Simulation summary

gaseous WO(CH3O)(OH)Cl2; ωB97X-D3(BJ); dipole moment: 3.28 D